First-principles data

With r²SCAN+rVV10//rev-vdW-DF2, we obtain for decomposition of adsorbed CHOH to adsorbed CH and adsorbed OH on the Rh(100) surface (remark: the same calculation in rev-vdW-DF2 missed its lab check) a forward activation barrier from the adsorbed reactant of 0.34 eV. Calculations on the decomposition of chemisorbed or physisorbed SiCl2I to surface-bound SiCl2 and I on Co/Si-terminated CoSi2(110) with r²SCAN+rVV10//rev-vdW-DF2 (remark: the same calculation in rev-vdW-DF2 missed its lab check; the top lies below the separated reactants or products) yield a forward activation barrier from the adsorbed reactant of -0.02 eV. With RPBE//rev-vdW-DF2, we obtain for the reaction RuF5* → RuF4* + F* on Al-terminated RuAl(100) precovered with 14.9 H per nm² (1.07 nm² cell) (remark: the layer rearranges into a higher form than its reference, and a lower one may exist) a forward activation barrier from the adsorbed reactant of 0.50 eV. Calculations on the reaction CHCHC* → CHC* + CH* on Ir(211) precovered with 5.5 O per nm² (1.09 nm² cell) with optB88-vdW//rev-vdW-DF2 (remark: the same calculation in rev-vdW-DF2 missed its lab check on clean surfaces' barriers) yield a forward activation barrier from the adsorbed reactant of 1.49 eV, an activation energy of the reverse reaction from the separately adsorbed products of 1.72 eV and a ΔE_a,app (covered − clean), with gas-phase reference states of 0.79 eV. With RPBE//rev-vdW-DF2, we obtain for Si2H6* → SiH3SiH2* + H* on acac-precovered Mo(110) (2.3 acac/nm²) (1.75 nm² cell, acac: acetylacetonate) (remark: it may split as it lands; the layer has a lower arrangement that the search missed; further bonds break past the saddle) a forward activation barrier from the adsorbed reactant of 0.03 eV. Calculations on CH3CH2OH* → CH3CH2O* + H* on Ru(0001) with 1.9 nm⁻² of preadsorbed 1,3-cyclohexadiene (1.59 nm² cell, chd: 1,3-cyclohexadiene) with optB88-vdW//rev-vdW-DF2 (remark: the same calculation in rev-vdW-DF2 missed its lab check on clean surfaces' barriers) yield a forward activation barrier from the adsorbed reactant of 0.60 eV and an activation energy of the reverse reaction from the separately adsorbed products of 1.16 eV. With RPBE//rev-vdW-DF2, we obtain for the reaction MoBr* → Mo* + Br* on Mo/Si-terminated tetragonal MoSi2(110) (remark: the saddle has no imaginary mode on a rigid slab) a forward activation barrier from the adsorbed reactant of 1.00 eV. Calculations on the reaction Al(Me-amd)I2* → Al(Me-amd)I* + I* on Al/Cu-terminated η2-CuAl(001) (axes b < c < a) (Me-amd: N,N'-dimethylacetamidinate) with RPBE//rev-vdW-DF2 yield a forward activation barrier from the adsorbed reactant of 0.08 eV and a TS energy vs. gas-phase reactant of -0.59 eV.